Simulation summary

DFT (r2SCAN) gives a (1 1 0)-oriented Au1 Sn1 surface (Pm-3m, No. 221) (12.3-Å-thick slab) an electron work function of 4.34 eV.
hybrid DFT (HSE06) predicts that a (1 0 0)-oriented La1 P2 Rh2 surface (P4/nmm, No. 129) (10.4-Å-thick slab) (remark: doubtful) has an electron work function of 3.94 eV.